Computed values

We ran PET-MAD (a learned potential) on O on Ru(0001) under +6% strain and found that its oxygen adsorption energy (θ = 1/4 ML) is -4.07 eV, its incremental adsorption energy of O from 1/4 to 1/2 ML coverage is -3.55 eV, its differential O adsorption energy from 1/2 to 1 ML is -2.92 eV and its frequency of the oxygen vibration normal to the surface at 1/4 ML coverage is 458 cm^-1.
When atomic oxygen on the Cu monolayer supported on Zn/Cr(110) is calculated with r²SCAN (VASP), the oxygen adsorption energy (θ = 1/4 ML) is -2.08 eV, the incremental adsorption energy of O from 1/4 to 1/2 ML coverage is -0.33 eV, the differential O adsorption energy from 1/2 to 1 ML is 1.15 eV, the adsorbate-induced work function change at 1/4 ML is 0.11 eV and the frequency of the oxygen vibration normal to the surface at 1/4 ML coverage is 394 cm^-1.
When O* on the Be monolayer of Be/Ir/Rh(111) with -2.5% applied strain is calculated with PET-MAD (a learned potential), the oxygen adsorption energy (θ = 1/4 ML) is -6.32 eV, the incremental adsorption energy of O from 1/4 to 1/2 ML coverage is -6.33 eV, the differential O adsorption energy from 1/2 to 1 ML is -5.83 eV and the frequency of the oxygen vibration normal to the surface at 1/4 ML coverage is 523 cm^-1.
We ran the mean of r²SCAN and BEEF-vdW on oxygen on Pd(111) at -4.8% strain and found that its oxygen adsorption energy (θ = 1/4 ML) is -1.02 eV, its adsorbate-induced work function change at 1/4 ML is 0.57 eV and its ΔE for exchanging the top two layers in the presence of oxygen is 0.00 eV per atom.
When O on Mo(110) under -2% strain is calculated with the mean of r²SCAN and BEEF-vdW, the oxygen adsorption energy (θ = 1/4 ML) is -4.22 eV, the incremental adsorption energy of O from 1/4 to 1/2 ML coverage is -3.86 eV, the differential O adsorption energy from 1/2 to 1 ML is -3.30 eV, the adsorbate-induced work function change at 1/4 ML is 0.05 eV and the ΔE for exchanging the top two layers in the presence of oxygen is 0.00 eV per atom.
We ran PET-MAD (a learned potential) on O adsorbed on monolayer Li on Pt(111) under +9% strain and found that its oxygen adsorption energy (θ = 1/4 ML) is -4.20 eV, its incremental adsorption energy of O from 1/4 to 1/2 ML coverage is -3.67 eV, its differential O adsorption energy from 1/2 to 1 ML is -3.23 eV and its frequency of the oxygen vibration normal to the surface at 1/4 ML coverage is 380 cm^-1.
We ran PET-MAD (a learned potential) on O on Ag(111) under +0.7% strain and found that its oxygen adsorption energy (θ = 1/4 ML) is -1.47 eV, its incremental adsorption energy of O from 1/4 to 1/2 ML coverage is -0.253 eV, its differential O adsorption energy from 1/2 to 1 ML is 1.06 eV and its frequency of the oxygen vibration normal to the surface at 1/4 ML coverage is 363 cm^-1.
When O on Sc(0001) under +0.7% strain is calculated with PET-MAD (a learned potential), the oxygen adsorption energy (θ = 1/4 ML) is -7.58 eV, the incremental adsorption energy of O from 1/4 to 1/2 ML coverage is -7.21 eV, the differential O adsorption energy from 1/2 to 1 ML is -7.21 eV and the frequency of the oxygen vibration normal to the surface at 1/4 ML coverage is 396 cm^-1.
We ran r²SCAN (our DFT code) on O on Ni(111) under +5% strain and found that its oxygen adsorption energy (θ = 1/4 ML) is -2.63 eV, its incremental adsorption energy of O from 1/4 to 1/2 ML coverage is -2.15 eV, its differential O adsorption energy from 1/2 to 1 ML is -0.686 eV and its frequency of the oxygen vibration normal to the surface at 1/4 ML coverage is 453 cm^-1.
We ran BEEF-vdW (Quantum ESPRESSO) on O* on the Rh monolayer of Rh/Pd/Ir(111) with +8% applied strain and found that its oxygen adsorption energy (θ = 1/4 ML) is -2.51 eV, its incremental adsorption energy of O from 1/4 to 1/2 ML coverage is -1.79 eV, its adsorbate-induced work function change at 1/4 ML is 0.087 eV and its frequency of the oxygen vibration normal to the surface at 1/4 ML coverage is 314 cm^-1.
We ran PET-MAD (a learned potential) on oxygen on a monolayer of Ti on Ru(0001) at +3% strain and found that its oxygen adsorption energy (θ = 1/4 ML) is -6.70 eV, its incremental adsorption energy of O from 1/4 to 1/2 ML coverage is -6.60 eV, its differential O adsorption energy from 1/2 to 1 ML is -6.01 eV and its frequency of the oxygen vibration normal to the surface at 1/4 ML coverage is 513 cm^-1.
We ran PET-MAD (a learned potential) on an O adlayer on a monolayer Ir film on the Re(0001) substrate and found that its oxygen adsorption energy (θ = 1/4 ML) is -2.56 eV, its incremental adsorption energy of O from 1/4 to 1/2 ML coverage is -2.06 eV, its differential O adsorption energy from 1/2 to 1 ML is -0.842 eV and its frequency of the oxygen vibration normal to the surface at 1/4 ML coverage is 450 cm^-1.
When O on a monolayer V skin over a Tc interlayer on V(110) is calculated with HSE06 (our DFT code), the oxygen adsorption energy (θ = 1/4 ML) is -5.62 eV, the incremental adsorption energy of O from 1/4 to 1/2 ML coverage is -4.63 eV and the adsorbate-induced work function change at 1/4 ML is -0.19 eV.
When an O adlayer on a monolayer Zn film on the Ir(111) substrate is calculated with PET-MAD (a learned potential), the oxygen adsorption energy (θ = 1/4 ML) is -3.30 eV, the incremental adsorption energy of O from 1/4 to 1/2 ML coverage is -2.88 eV, the differential O adsorption energy from 1/2 to 1 ML is -0.455 eV and the frequency of the oxygen vibration normal to the surface at 1/4 ML coverage is 406 cm^-1.
When an O adlayer on a monolayer V film on the Re(0001) substrate is calculated with HSE06 (VASP), the oxygen adsorption energy (θ = 1/4 ML) is -6.62 eV.
When oxygen on Rh(111) at +0.6% strain is calculated with PET-MAD (a learned potential), the oxygen adsorption energy (θ = 1/4 ML) is -2.99 eV, the incremental adsorption energy of O from 1/4 to 1/2 ML coverage is -2.45 eV, the differential O adsorption energy from 1/2 to 1 ML is -1.40 eV and the frequency of the oxygen vibration normal to the surface at 1/4 ML coverage is 509 cm^-1.
We ran PET-MAD (a learned potential) on oxygen on a monolayer of Pt on Ir on Pt(111) at -2.7% strain and found that its oxygen adsorption energy (θ = 1/4 ML) is -2.00 eV, its incremental adsorption energy of O from 1/4 to 1/2 ML coverage is -1.23 eV, its differential O adsorption energy from 1/2 to 1 ML is 0.112 eV and its frequency of the oxygen vibration normal to the surface at 1/4 ML coverage is 484 cm^-1.
When oxygen on Nb(110) is calculated with r²SCAN (VASP, free layers: 2, layers: 4), the oxygen adsorption energy (θ = 1/4 ML) is -5.03 eV, the incremental adsorption energy of O from 1/4 to 1/2 ML coverage is -4.75 eV, the differential O adsorption energy from 1/2 to 1 ML is -4.04 eV, the adsorbate-induced work function change at 1/4 ML is -0.22 eV and the frequency of the oxygen vibration normal to the surface at 1/4 ML coverage is 477 cm^-1.
We ran the mean of r²SCAN and BEEF-vdW on oxygen on Au(111) at +3% strain and found that its oxygen adsorption energy (θ = 1/4 ML) is -0.316 eV, its incremental adsorption energy of O from 1/4 to 1/2 ML coverage is 0.39 eV, its differential O adsorption energy from 1/2 to 1 ML is 1.55 eV, its adsorbate-induced work function change at 1/4 ML is 0.68 eV, its frequency of the oxygen vibration normal to the surface at 1/4 ML coverage is 325 cm^-1 and its ΔE for exchanging the top two layers in the presence of oxygen is 0.00 eV per atom.
When atomic oxygen on the Re monolayer supported on Ru/Pt(111) is calculated with PET-MAD (a learned potential), the oxygen adsorption energy (θ = 1/4 ML) is -4.60 eV, the incremental adsorption energy of O from 1/4 to 1/2 ML coverage is -4.52 eV, the differential O adsorption energy from 1/2 to 1 ML is -3.83 eV and the frequency of the oxygen vibration normal to the surface at 1/4 ML coverage is 529 cm^-1.
We ran PET-MAD (a learned potential) on an O-covered Ni monolayer on Ni/Pd(111) under a strain of +1.5% and found that its oxygen adsorption energy (θ = 1/4 ML) is -3.99 eV, its incremental adsorption energy of O from 1/4 to 1/2 ML coverage is -3.56 eV, its differential O adsorption energy from 1/2 to 1 ML is -2.57 eV and its frequency of the oxygen vibration normal to the surface at 1/4 ML coverage is 377 cm^-1.
When O on Ba(110) under +1% strain is calculated with PET-MAD (a learned potential), the oxygen adsorption energy (θ = 1/4 ML) is -6.46 eV, the incremental adsorption energy of O from 1/4 to 1/2 ML coverage is -6.27 eV, the differential O adsorption energy from 1/2 to 1 ML is -5.76 eV and the frequency of the oxygen vibration normal to the surface at 1/4 ML coverage is 186 cm^-1.
We ran PET-MAD (a learned potential) on O* on the Ni monolayer of Ni/Zn/Pt(111) with +3% applied strain and found that its oxygen adsorption energy (θ = 1/4 ML) is -4.32 eV, its incremental adsorption energy of O from 1/4 to 1/2 ML coverage is -3.67 eV, its differential O adsorption energy from 1/2 to 1 ML is -1.87 eV and its frequency of the oxygen vibration normal to the surface at 1/4 ML coverage is 295 cm^-1.
When O on Pb(111) under +4% strain is calculated with PET-MAD (a learned potential), the oxygen adsorption energy (θ = 1/4 ML) is -2.45 eV, the incremental adsorption energy of O from 1/4 to 1/2 ML coverage is -2.60 eV, the differential O adsorption energy from 1/2 to 1 ML is -2.66 eV and the frequency of the oxygen vibration normal to the surface at 1/4 ML coverage is 254 cm^-1.
When oxygen on a monolayer of Al on Fe on V(110) is calculated with PET-MAD (a learned potential), the oxygen adsorption energy (θ = 1/4 ML) is -5.54 eV, the incremental adsorption energy of O from 1/4 to 1/2 ML coverage is -5.34 eV, the differential O adsorption energy from 1/2 to 1 ML is -5.48 eV and the frequency of the oxygen vibration normal to the surface at 1/4 ML coverage is 476 cm^-1.
When O on W(110) under -2% strain is calculated with PET-MAD (a learned potential), the oxygen adsorption energy (θ = 1/4 ML) is -4.74 eV, the incremental adsorption energy of O from 1/4 to 1/2 ML coverage is -4.93 eV, the differential O adsorption energy from 1/2 to 1 ML is -4.31 eV and the frequency of the oxygen vibration normal to the surface at 1/4 ML coverage is 519 cm^-1.
When O on Re(0001) under +6.5% strain is calculated with r²SCAN (our DFT code), the oxygen adsorption energy (θ = 1/4 ML) is -4.16 eV, the incremental adsorption energy of O from 1/4 to 1/2 ML coverage is -4.05 eV, the differential O adsorption energy from 1/2 to 1 ML is -3.58 eV and the frequency of the oxygen vibration normal to the surface at 1/4 ML coverage is 476 cm^-1.
We ran PET-MAD (a learned potential) on chemisorbed O on 1 ML of Ni on V-covered Cu(111) and found that its oxygen adsorption energy (θ = 1/4 ML) is -3.00 eV, its incremental adsorption energy of O from 1/4 to 1/2 ML coverage is -2.20 eV, its differential O adsorption energy from 1/2 to 1 ML is -0.864 eV and its frequency of the oxygen vibration normal to the surface at 1/4 ML coverage is 469 cm^-1.
We ran HSE06 (VASP, free layers: 2, layers: 4) on O on Pt(111) under -3% strain and found that its oxygen adsorption energy (θ = 1/4 ML) is -0.689 eV, its incremental adsorption energy of O from 1/4 to 1/2 ML coverage is -0.35 eV, its differential O adsorption energy from 1/2 to 1 ML is 1.86 eV and its adsorbate-induced work function change at 1/4 ML is 0.30 eV.
We ran PET-MAD (a learned potential) on O adsorbed on monolayer Re on Pt(111) under +2% strain and found that its oxygen adsorption energy (θ = 1/4 ML) is -4.97 eV, its incremental adsorption energy of O from 1/4 to 1/2 ML coverage is -4.68 eV, its differential O adsorption energy from 1/2 to 1 ML is -3.83 eV and its frequency of the oxygen vibration normal to the surface at 1/4 ML coverage is 488 cm^-1.
We ran PET-MAD (a learned potential) on O* on the Re monolayer of Re/Os/Pt(111) with -2% applied strain and found that its oxygen adsorption energy (θ = 1/4 ML) is -4.26 eV, its incremental adsorption energy of O from 1/4 to 1/2 ML coverage is -4.38 eV, its differential O adsorption energy from 1/2 to 1 ML is -3.80 eV and its frequency of the oxygen vibration normal to the surface at 1/4 ML coverage is 523 cm^-1.
We ran PET-MAD (a learned potential) on O* on the Ru monolayer of Ru/Ir/Re(0001) with +8% applied strain and found that its oxygen adsorption energy (θ = 1/4 ML) is -4.53 eV, its incremental adsorption energy of O from 1/4 to 1/2 ML coverage is -3.82 eV, its differential O adsorption energy from 1/2 to 1 ML is -3.06 eV and its frequency of the oxygen vibration normal to the surface at 1/4 ML coverage is 381 cm^-1.